Computed values

Task: estimate the r2SCAN result for a neutral Co vacancy in MnCoPd6 [P4/mmm] (32-atom cell, from the pure elements).
Answer: formation energy E_f 1.1 eV

Task: estimate the PBEsol+DMFT result for NbFeP [Pnma].
Answer: theoretical VBM–CBM gap 0.0 eV

Task: estimate the r2SCAN result for the Pd3Se(110) surface [Cmcm] (film 4.5 angstroms in thickness).
Answer: electronic DOS in a window of about ±0.2 eV centered on the Fermi energy 0.886 states/eV per atom

Q: What does LDA give for Bi substituting for As in Sc2AsSb [P4/mmm] (1 in 8)?
A: The ΔE_sub is 1.0 eV.

Task: estimate the PBEsol result for Mg2Pb6Te5SSe2 [P1].
Answer: mean nearest-neighbour (NN) distance of tellurium for a coordination number of 6 3.155 Å

Task: estimate the HISS result for the Sc5Ru4In(101) surface [P4/mmm] (film 12.6 angstroms in thickness).
Answer: E_vac − EF 3.6 eV

Task: estimate the HSE06 result for Mg3Sc4Ru [P4/mmm] (remark: doubtful: it includes the strain energy of another functional's geometry).
Answer: formation energy -0.3 eV/atom

Q: What does MACE-MPA-0 (machine-learned potential) give for Zn substituting for Al in MgAl2O4 spinel [Fd-3m] (1 in 16)?
A: The ΔE_sub is 4.8 eV.